First-principles data

Task: estimate the r2SCAN+rVV10 result for adsorbed B$_2$H$_6$ on bare Ti(0001) (coverage 0.84 per nm², reacted: split into BH2 (on Ti), BH3 (on Ti) and H (on Ti), 3 B-H bonds opened) (remark: the slab's magnetism is unchecked; the slab's magnetism is probably much exaggerated; some Bader basins are ill defined).
Answer: adsorbate Bader charge (all original atoms) -2.76 e